First-principles data

Ir5GaAl4 (space group P4/mmm, no. 123) | PET-OMat-S (machine-learned potential) | volume 14 Å³ per atom
TiMnCo2 (space group P4/mmm, no. 123) | MACE-MPA-0 (machine-learned potential) | bulk modulus 179 GPa